An O atom (in C2H8NOSi; bonded to H and Si; accepting an H bond from O, donating an H bond to O) of the adsorbed product of the step O-SiH(NMe2)2* + H2O → O-SiH(NMe2)(OH)* + HNMe2 (earlier: SiH(NMe2)3 binds at O-H and loses NMe2 as HNMe2) on α-cristobalite SiO2(101) surface with 4.9 single silanol groups per nm² (0.61 nm⁻² coverage) was studied in HSE06 ΔSCF on r2SCAN+rVV10 geometries (remark: its lab check passed, but had no case like this; the product may have lower forms), where its EB(O 1s) (adsorbate-free surface E_vac = 0, calibrated to one experimental line) equals 538.34 eV and its O 1s relative binding energy (substrate line set to zero) equals 0.39 eV.